## Y6NiSi2S14 (space group P3)
DFT (r2SCAN) results
electric field gradient Vzz at Ni: 0.79 ×10²¹ V/m²
η of the EFG at Ni: 0.00
absolute value of the nuclear quadrupole coupling constant of nickel: 3.11 MHz
highest-frequency Ni NQR line: 1.56 MHz

## Sc2(SO3)3 (space group P63/m)
DFT (r2SCAN) results
electric field gradient Vzz at Sc: -0.60 ×10²¹ V/m²
η of the EFG at Sc: 0.00
absolute value of the nuclear quadrupole coupling constant of scandium: 3.18 MHz
highest-frequency Sc NQR line: 0.681 MHz
electric field gradient Vzz at S: -22.4 ×10²¹ V/m²
η of the EFG at S: 0.04

## Sr₃Rh₇Ga₂ (space group R-3m)
DFT (r2SCAN) results
electric field gradient Vzz at Ga: -10.9 ×10²¹ V/m²
η of the EFG at Ga: 0.00
absolute value of the nuclear quadrupole coupling constant of gallium: 45.2 MHz
highest-frequency Ga NQR line: 22.6 MHz

## B6Sb (space group R-3m)
DFT (r2SCAN) results
electric field gradient Vzz at Sb: 21.1 ×10²¹ V/m²
η of the EFG at Sb: 0.00
absolute value of the nuclear quadrupole coupling constant of antimony: 277 MHz
highest-frequency Sb NQR line: 83.2 MHz

## ScZrRuAg (space group P4mm)
DFT (r2SCAN) results
electric field gradient Vzz at Ag: -0.85 ×10²¹ V/m²
η of the EFG at Ag: 0.00

## thallium hexafluorogermanate (space group P-3m1)
DFT (r2SCAN) results
electric field gradient Vzz at F: 13.1 ×10²¹ V/m²
η of the EFG at F: 0.13

## BaCu₂In₅ (space group Immm)
DFT (r2SCAN) results
electric field gradient Vzz at Ba: 3.48 ×10²¹ V/m²
η of the EFG at Ba: 0.34
absolute value of the nuclear quadrupole coupling constant of barium: 19.9 MHz
highest-frequency Ba NQR line: 10.1 MHz
electric field gradient Vzz at Cu: 0.85 ×10²¹ V/m²
η of the EFG at Cu: 0.15

## YRuZn2 (space group Pnma)
DFT (r2SCAN) results
electric field gradient Vzz at Y: -7.01 ×10²¹ V/m²
η of the EFG at Y: 0.36
electric field gradient Vzz at Ru: 10.7 ×10²¹ V/m²
η of the EFG at Ru: 0.15
absolute value of the nuclear quadrupole coupling constant of ruthenium: 119 MHz
highest-frequency Ru NQR line: 35.5 MHz